Computed values

BaCaTi2O6 [P4/mmm], ordering with P4/mmm symmetry, 33% of pairs unlike / PBE0 / computed band gap 4.1 eV